Calculated properties

r²SCAN+rVV10 gives a shorted capacitor of polar (Pca21) Hf0.5Zr0.5O2 (001) between Si-ended CoSi2(001) electrodes (8 cation planes thick, ordered alloy, fluorite-type CoSi2 strained to fit the film, abrupt single-domain model, polarization counted from cubic fluorite, with 1/2 H added for each outermost cation at its top interface, polarized toward the top interface) (remark: not checked against measurements; the electrode is strained by up to 5.1%; includes any change in the interface's reconstruction) an energy of H addition to the stoichiometric interface, relative to H2 at 0 K, uncorrected of 0.38 eV per H added.